Compound & Space group & Theory & Result \\
\hline
Sr2PbSe3 & No. 71 & r2SCAN+rVV10 & field gradient Vzz (Sr) -0.46 ×10²¹ V/m²; field gradient's asymmetry (Sr) 0.08; quadrupole coupling size (Sr) 3.42 MHz; highest NQR line (Sr) 0.570 MHz; field gradient Vzz (Pb) -2.68 ×10²¹ V/m²; field gradient's asymmetry (Pb) 0.23 \\
HfZr2Pt & No. 123 & r²SCAN & states at the Fermi level 0.88 per eV per atom \\
ZnInAlTeSe3 & No. 1 & r2SCAN+rVV10 & energy above hull 33 meV/atom; cohesive energy 3.43 eV/atom; density 5.05 g/cm³; formation energy with spin-orbit coupling -0.754 eV/atom \\
AgMg2AlSe4 & No. 121 & r2SCAN+rVV10 shifted to the HSE06 gap & refractive index at long wavelengths 2.25; electronic permittivity 5.05; refractive index at 589 nm 2.36; birefringence at long wavelengths 0.039; birefringence at 589 nm 0.046; Abbe number 14 \\
KCrZrS4 & No. 6 & r²SCAN & elastic constant (C11) 95.5 GPa; elastic constant (C12) 22.7 GPa; elastic constant (C13) 12.9 GPa; elastic constant (C22) 115 GPa; elastic constant (C23) 14.2 GPa; elastic constant (C33) 51.0 GPa \\
Y3Au2Zn2Si4 & Immm & r²SCAN & absorption of a small sphere in water (400 to 700 nm) 13 μm²/μm³; absorption of a small sphere in water (700 to 1350 nm) 5.8 μm²/μm³ \\
LaAg12 & I4/mmm & r²SCAN & field gradient Vzz (La) -0.65 ×10²¹ V/m²; field gradient's asymmetry (La) 0.00; quadrupole coupling size (La) 3.24 MHz; highest NQR line (La) 0.695 MHz \\
SrAcGaS4 & P21/m & r2SCAN+rVV10 shifted to the HSE06 gap & refractive index at long wavelengths 2.29; electronic permittivity 5.24; refractive index at 589 nm 2.38; birefringence at long wavelengths 0.055; birefringence at 589 nm 0.055; Abbe number 19 \\
Nb2PtAl3 & No. 194 & r²SCAN & mean Bader charge (Nb) 0.57 e; mean Bader charge (Pt) -3.74 e; mean Bader charge (Al) 0.87 e \\
CuNi2Br6 & P-1 & r2SCAN+U+rVV10 & mean electron mass 7.20 electron masses \\
Y11Fe4In9 & No. 65 & r²SCAN & nearest neighbours (Y–Fe) 2.85 Å; nearest neighbours (Fe–In) 2.98 Å; nearest neighbours (Y–In) 3.14 Å \\
ZrCo3Si2 & No. 12 & r²SCAN & states at the Fermi level per eV per atom of its element (Zr 4d) 0.39; states at the Fermi level per eV per atom of its element (Co 3d) 0.51; states at the Fermi level per eV per atom of its element (Si 3p) 0.11 \\
Sr3Sn4 & Cmcm & r²SCAN & energy of formation -0.7 eV per atom \\
Y3O4Br & No. 63 & r2SCAN shifted to the HSE06 gap & refractive index at 589 nm (along a) 1.95; refractive index at 589 nm (along b) 1.94; refractive index at 589 nm (along c) 1.94 \\
CaHfRh2 & No. 123 & r²SCAN & states at Fermi level with spin-orbit coupling 0.36 per eV per atom; cohesive energy with spin-orbit coupling 5.43 eV/atom \\
Ta6IrSb & No. 200 & r²SCAN & absorption of a small sphere in water (400 to 700 nm) 10 μm²/μm³; absorption of a small sphere in water (700 to 1350 nm) 2.9 μm²/μm³ \\
La12Ni6Si & No. 204 & r²SCAN & states at the Fermi level per eV per atom of its element (La 5d) 1.08; states at the Fermi level per eV per atom of its element (La 4f) 0.12; states at the Fermi level per eV per atom of its element (Ni 3d) 0.27; states at the Fermi level per eV per atom of its element (Si 3p) 0.40 \\
BiCo4O8 & No. 12 & r2SCAN+U shifted to the HSE06 gap & refractive index at long wavelengths 2.56; electronic permittivity 6.54; refractive index at 589 nm 2.88; birefringence at long wavelengths 0.208; birefringence at 589 nm 0.338; onset of direct absorption at 1 per μm 2.29 eV \\
C12H10Br2 & No. 15 & r2SCAN+rVV10 & bulk over shear modulus 2.13; longitudinal sound speed 3.17 km/s; transverse sound speed 1.70 km/s; mean sound speed 1.90 km/s; Debye temperature 260 K; minimum lattice thermal conductivity 0.77 W/(m K) \\
Mg2FeSbO6 & No. 11 & r2SCAN+U & elastic constant (C11) 283 GPa; elastic constant (C12) 104 GPa; elastic constant (C13) 114 GPa; elastic constant (C22) 314 GPa; elastic constant (C23) 114 GPa; elastic constant (C33) 358 GPa \\
LiSrWF8 & No. 82 & r2SCAN+U & electron mass (in the ab plane) 3.8 m_e \\
C3H13Cl2N3OPt & No. 2 & r2SCAN+SOC & r2SCAN gap with the coupling 2.13 eV \\
AlCrAsO6 & No. 163 & r2SCAN+U & interband ε2 (3 eV) 0.57; interband ε2 (5 eV) 3.1 \\
PdAgZn3 & No. 11 & r²SCAN & nearest neighbours (Pd–Zn) 2.62 Å; nearest neighbours (Zn–Zn) 2.63 Å; nearest neighbours (Ag–Zn) 2.68 Å \\
Mg14GaSb & No. 38 & r²SCAN & interband ε2 (0.5 eV) 187; interband ε2 (0.75 eV) 121; interband ε2 (1 eV) 83; interband ε2 (1.25 eV) 54; interband ε2 (1.5 eV) 31; interband ε2 (2 eV) 15 \\
CaLa2Ni4Al2 & No. 12 & r²SCAN & permittivity at 633 nm (ε1) -1.9; permittivity at 633 nm (ε2) 18 \\
Mg6AuZn2 & No. 164 & r²SCAN & theoretical band gap with spin-orbit coupling 0.00 eV \\
BaIrAs & No. 198 & r2SCAN+rVV10 & plasma frequency 2.44 eV; rms Fermi velocity 4.72 ×10⁵ m/s; resistivity times mean free path 40.0 ×10⁻¹⁶ Ω m² \\
BaCu5AuP2 & P4/mmm & r²SCAN & mean Bader charge (Ba) 1.36 e; mean Bader charge (Cu) 0.23 e; mean Bader charge (Au) -0.62 e; mean Bader charge (P) -0.95 e \\
Y4Mg3Ag & P4/mmm & r²SCAN & nearest neighbours (Y–Ag) 3.16 Å; nearest neighbours (Y–Mg) 3.27 Å \\
SrHfZn4 & No. 191 & r²SCAN & reflectance (450 nm) 54 %; reflectance (550 nm) 51 %; reflectance (633 nm) 51 %; reflectance (650 nm) 51 % \\
C13H10BrN3O & No. 2 & r2SCAN+rVV10 & electron mass (at 7° from the normal to the bc plane) 8.9 m_e; electron mass (at 5° from b) 21 m_e \\